Simulation summary

PBEsol gives randomly placed Ti atoms on Mo sites in Mo [Im-3m] (6.0 per 100 lattice sites) a r.m.s. atomic displacement √⟨u²⟩ relative to the lattice sites of 0.01 Å and a largest principal strain against the equal-volume perfect lattice in any cell, good to 2 points of 0.1 %.
PBEsol gives W randomly substituted for Al in copper dialuminide (CuAl2) [I4/mcm] (c = 6.2/100 per lattice site, or 9% relative to Al sites only) a r.m.s. atomic displacement √⟨u²⟩ relative to the lattice sites of 0.15 Å and a largest principal strain against the equal-volume perfect lattice in any cell, good to 2 points of 1.3 %.
PBEsol gives Ru randomly substituted for Al in aluminum (Al) [Fm-3m] (concentration of 12.0 per 100 host sites) a r.m.s. atomic displacement √⟨u²⟩ relative to the lattice sites of 0.14 Å and a largest principal strain against the equal-volume perfect lattice in any cell, good to 2 points of 0.7 %.